Calculated properties

crystal	symmetry	functional	result
Cr5Rh6Ge	Immm	r2SCAN meta-GGA	resistivity times mean free path along worst axis 31.2 ×10⁻¹⁶ Ω m²
ScHfRh	P4/nmm	r2SCAN meta-GGA	resistivity times mean free path along worst axis 27.6 ×10⁻¹⁶ Ω m²; spin polarisation of current 43 %
Sc2IrIn	P4/mmm	r2SCAN meta-GGA	resistivity times mean free path along worst axis 18.5 ×10⁻¹⁶ Ω m²
Mg2TiPd3	Cmmm	r2SCAN meta-GGA	resistivity times mean free path along worst axis 13.1 ×10⁻¹⁶ Ω m²